[N12] Cr5Al (Cmmm), (010) surface, 12.1 Å film (remark: doubtful): calculated band gap = 0.00 eV